Crystal & Space group & Case & Method & net atomic charge of Ba from Bader analysis, defect charge state 0 [e] & net atomic charge of Ba from Bader analysis, defect charge state -1 [e] \\
\hline
ordered Ga0.5Al0.5Sb & P-4m2, #115 & substitutional barium on the gallium site, an ordered alloy & r2SCAN+rVV10 & 1.27 & 1.26 \\